DFT results

DFT-PBEsol predicts that the band of the Hf-N stretch of N bonded to two C and Hf (3 modes per cell) at the reacting site after the step O-H* + Hf(NEtMe)4 → O-Hf(NEtMe)3* + HNEtMe on Si(100)-(2×1) surface made up of H–Si–Si–OH dimers with all OH groups on one side of the row (A_cell = 1.2 nm²) (remark: not checked against measurements; the product may have lower forms) has a per-cell infrared absorption intensity for light polarized normal to the surface of 3.0 km/mol.